DFT results

At the DFT-PBEsol level, LiHgSi12 (P6/mmm) (remark: doubtful: it relaxed to a cell whose proportions differ from the given one's by over 8%) shows a heat of formation of 0.56 eV/atom.

At the DFT-PBEsol level, ordered AlSe0.25S0.75 (Pm) shows a lowest q = 0 optical phonon frequency ν_opt (minus sign if imaginary) of 65.34 cm⁻¹, an average high-frequency dielectric constant of 6.322 and a directionally averaged long-wavelength refractive index of 2.514.

According to DFT-PBE, CoMg2 (P-3m1) has a N(E) within ~0.2 eV of E_F of 0.570 states/eV per atom, a Fermi-surface average of v_F of 4.122 10⁵ m/s, a spin polarisation in the vicinity of the Fermi level of -33.08 % and a maximum local spin moment of 1.344 μ_B.

According to vdW-DF2, InGa3Se3S (P3m1) (+4.5% uniaxial strain along [1-100], other dimensions held) has an elastic strain energy of 10.71 meV/atom and a σ_uniaxial (tensile > 0) of 2.513 GPa.

At the MACE-MPA-0 (machine-learned potential) level, HfW3Mo2N6 (P-3m1) (+2% (0001) biaxial strain, out-of-plane dimension fixed) shows an elastic strain energy of 20.17 meV/atom and a mean in-plane stress σ_∥ (positive = tensile) of 14.46 GPa.

At the PW91 level, TiMoCS (P-6m2) shows a N(E) within ~0.2 eV of E_F of 0.467 states/eV per atom.

At the HSE06@PBE level, anatase-type ZrO2 shows a calculated bandgap energy of 5.89 eV. As measured, ZrO2 (phase not stated) has a band gap of 5.83 eV.

At the HSE06@PBE level, GeC (Pnnm) shows a calculated smallest direct gap of 1.845 eV.

At the PBE+D3(BJ) level, Nb4SSe7 (P3m1) (-3% biaxial strain in the (0001) plane, other dimensions held) shows a mean nearest-neighbor separation of 2.547 Å, a shortest bond length from Nb to its first coordination sphere of 2.447 Å and a distance from niobium to the furthest atom in its first coordination sphere of 2.576 Å.

At the PET-MAD-S 1.6 (machine-learned potential) level, TiWCP (R3m) shows a volume of 12.7 A^3/atom.

At the DFT-PBE level, MgZnSe2 (P3m1) shows a calculated bandgap energy of 1.57 eV.

At the DFT-PBEsol level, CdZnW2O8 (P2) (ε_[010] = +1%, uniaxial) shows a unit-cell edge length a of 4.822 Å, a b of 5.901 Å, a c of 4.991 Å, a ρ of 7.875 g cm⁻³, a mean nearest-neighbor separation of 1.895 Å and a shortest bond length from Cd to its first coordination sphere of 2.205 Å.

At the DFT-PBE level, h-BN (P6_3/mmc) (ε_[11-20] = -3%, uniaxial) shows a calculated bandgap energy of 3.58 eV. Measurements on unstrained BN (hexagonal, P63/mmc) find a band gap of 6.4 eV (approximate).

According to DFT-PBEsol, LuCuSbI (P3m1) has a ρ of 7.099 g cm⁻³, a mean nearest-neighbor separation of 2.625 Å, a unit-cell edge length a of 4.342 Å, a c of 6.979 Å and an average distance from the Sb site to the atoms in its nearest-neighbour shell of 2.469 Å.

According to LDA (VWN), VReS2Te2 (P-6m2) has a N(E) within ~0.2 eV of E_F of 0.508 states/eV per atom.

According to PBE+U, RbMnHg3F9 (P-6c2) has a maximum local spin moment of 4.650 μ_B.